Computed values

DFT (r2SCAN) predicts that the (001) BaBi6O20P4 surface (P-1, No. 2) (terminated by Bi over O) has a surface energy of 0.5 J/m².

DFT (r2SCAN) gives a (211)-oriented surface of Ta3Ga2 intermetallic (P4/mbm, No. 127) (terminated by a half-occupied layer of Ta over Ta and 2 Ga) a surface energy of 2.4 J/m².

r²SCAN+rVV10 with HSE06 band edges predicts that F on Te's site in Cd4Te3S (Pmm2) (site 1c at 0.5 0 0.27) has a transition level above valence band (+1/-1) of 1.10 eV and a transition level below conduction band (+1/-1) of 0.25 eV.

r²SCAN with HSE06 band edges predicts that Cu vacancy in MgCuAs (P4/nmm) (in the growth that favours it most) (remark: Its formation energy is below zero at every Fermi level, so either the crystal takes up this defect in bulk, or a competing phase that would limit it isn't listed) has a formation energy with Fermi level in mid gap of -0.36 eV.